Simulation summary

| compound | system | functional | remark | result |
|---|---|---|---|---|
| bare (111) face of Cu | one impact of a neutral 5 eV F atom, 0° off-normal, 0 K slab, initial line of flight 0.71 and 1.90 Å from two Cu atoms of the top layer, depth z positive into the slab from the outermost host atom | r2SCAN molecular dynamics | the total energy wasn't well conserved; one trajectory, not a mean | instantaneous projectile kinetic energy (t = 1.1 fs) 6.96 eV; instantaneous projectile kinetic energy (t = 8.3 fs) 8.15 eV; instantaneous projectile kinetic energy (t = 15.1 fs) 8.04 eV; instantaneous projectile kinetic energy (t = 21 fs) 2.41 eV; instantaneous projectile kinetic energy (t = 25.5 fs) 3.73 eV; instantaneous projectile kinetic energy (t = 35 fs) 4.42 eV |
| amorphous Al2O3 bearing F, in a rearranged configuration | one impact of a neutral 25 eV H atom, normal incidence, impact parameters 1.32 Å to F (0.7 Å above the surface) and 1.45 Å to Al (0.5 Å below), slab at 0 K, depth measured from the topmost host atom, positive inward | r2SCAN molecular dynamics | one trajectory, not a mean; a learned potential made the glass | instantaneous projectile kinetic energy (t = 0.1 fs) 25.01 eV; instantaneous projectile kinetic energy (t = 1 fs) 25.00 eV; instantaneous projectile kinetic energy (t = 2 fs) 24.88 eV; instantaneous projectile kinetic energy (t = 2.9 fs) 24.52 eV; instantaneous projectile kinetic energy (t = 3.8 fs) 23.94 eV; instantaneous projectile kinetic energy (t = 4.7 fs) 22.85 eV |
| Si(100)-(2×1), with one H on each dimer atom | one impact of a neutral 50 eV Ar atom, incident at 55° from the normal, on a line that passes 1.07 Å from H 1.4 Å above the top and 1.85 Å from Si at the top, slab at 0 K, depths below the host's highest atom, negative above it | r2SCAN molecular dynamics | one trajectory, not a mean | instantaneous projectile kinetic energy (t = 184.9 fs) 5.23 eV |
| clean (-111) surface of monoclinic HfO2 | one impact of a neutral 5 eV Cl atom, normal incidence, impact parameters 0.80 Å to O (1.2 Å deep) and 1.59 Å to Hf (1.2 Å deep), slab at 0 K, depth measured from the topmost host atom, positive inward | r2SCAN molecular dynamics | the total energy wasn't well conserved; one trajectory, not a mean | instantaneous projectile kinetic energy (t = 1.3 fs) 5.16 eV; instantaneous projectile kinetic energy (t = 13.1 fs) 5.34 eV; instantaneous projectile kinetic energy (t = 24.7 fs) 5.58 eV; instantaneous projectile kinetic energy (t = 36.2 fs) 5.15 eV; instantaneous projectile kinetic energy (t = 52.1 fs) 1.64 eV; instantaneous projectile kinetic energy (t = 59.9 fs) 0.31 eV |
| α-cristobalite SiO2(101) with 4.9 Si-H per nm² | one impact of a neutral 25 eV Ar atom, incident along the normal, on a line that passes 0.66 Å from H 0.8 Å above the top and 1.16 Å from Si 0.5 Å below the top, slab at 0 K, depths below the host's highest atom, negative above it | r2SCAN molecular dynamics | the total energy wasn't well conserved; one trajectory, not a mean | instantaneous projectile kinetic energy (t = 41.8 fs) 6.27 eV; instantaneous projectile kinetic energy (t = 42.9 fs) 5.39 eV; instantaneous projectile kinetic energy (t = 94.3 fs) 1.66 eV; instantaneous projectile kinetic energy (t = 115.3 fs) 1.80 eV; instantaneous projectile kinetic energy (t = 136.3 fs) 1.90 eV; instantaneous projectile kinetic energy (t = 178.3 fs) 1.97 eV |
| WS2 in the monolayer limit | one impact of a neutral 25 eV Ar atom, 0° incidence, targeted 0.1 Å from the highest W, straight-line path 1.77 Å from one top-layer S atom and 1.80 Å from another, 0 K slab, z positive into the surface from the host's highest atom | r2SCAN molecular dynamics | one trajectory, not a mean | instantaneous projectile kinetic energy (t = 1.2 fs) 25.02 eV; instantaneous projectile kinetic energy (t = 7.1 fs) 24.84 eV; instantaneous projectile kinetic energy (t = 13.1 fs) 23.63 eV; instantaneous projectile kinetic energy (t = 19.4 fs) 18.86 eV; instantaneous projectile kinetic energy (t = 27.1 fs) 9.03 eV; instantaneous projectile kinetic energy (t = 38.6 fs) 0.24 eV |
| Si0.5Ge0.5(100)-2×1 passivated with one chlorine atom per dimer atom | one impact of a neutral 25 eV Kr atom, normal incidence, aim point 0.1 Å from the highest-lying Si, line–atom distances 0.64 Å (Cl, 1.9 Å above top) and 0.10 Å (Si, at top), 0 K slab, depth = distance below the highest host atom, negative when above | r2SCAN molecular dynamics | one trajectory, not a mean | instantaneous projectile kinetic energy (t = 1.3 fs) 25.02 eV; instantaneous projectile kinetic energy (t = 9.8 fs) 24.96 eV; instantaneous projectile kinetic energy (t = 18.5 fs) 24.08 eV; instantaneous projectile kinetic energy (t = 27.5 fs) 19.03 eV; instantaneous projectile kinetic energy (t = 33.7 fs) 12.48 eV; instantaneous projectile kinetic energy (t = 40.4 fs) 7.69 eV |
| uncovered TiN(100) substrate | one impact of a neutral 5 eV O atom, incident along the normal, aimed at a point 0.1 Å from the highest Ti atom, on a line that passes 0.10 Å from Ti 0.2 Å below the top and 0.10 Å from N 2.2 Å below the top, slab at 0 K, at the moment of the greatest force on the projectile | r2SCAN molecular dynamics | the total energy wasn't well conserved; one trajectory, not a mean | projectile KE 0.02 eV |
| reconstructed β-Si3N4(0001) surface, free of adsorbates | one impact of a neutral 50 eV Ar atom, normal incidence, impact parameters 1.78 Å to N (0.8 Å deep) and 0.46 Å to Si (1.9 Å deep), slab at 0 K, depth measured from the topmost host atom, positive inward | r2SCAN molecular dynamics | one trajectory, not a mean | instantaneous projectile kinetic energy (t = 0.8 fs) 50.03 eV; instantaneous projectile kinetic energy (t = 5 fs) 49.89 eV; instantaneous projectile kinetic energy (t = 9.2 fs) 48.92 eV; instantaneous projectile kinetic energy (t = 13.5 fs) 45.23 eV; instantaneous projectile kinetic energy (t = 18.1 fs) 32.09 eV; instantaneous projectile kinetic energy (t = 20.3 fs) 19.37 eV |
| bare (100) face of W | one impact of a neutral 25 eV He atom, target at 0 K, bombarded at normal incidence, line of incidence 0.90 Å from W in the surface plane and 1.31 Å from W 1.5 Å beneath it, depth zero at the highest host atom, negative on the vacuum side | r2SCAN molecular dynamics | one trajectory, not a mean | instantaneous projectile kinetic energy (t = 0.4 fs) 24.96 eV; instantaneous projectile kinetic energy (t = 2.2 fs) 24.86 eV; instantaneous projectile kinetic energy (t = 4.1 fs) 24.62 eV; instantaneous projectile kinetic energy (t = 6 fs) 23.64 eV; instantaneous projectile kinetic energy (t = 8.1 fs) 15.84 eV; instantaneous projectile kinetic energy (t = 10.5 fs) 17.12 eV |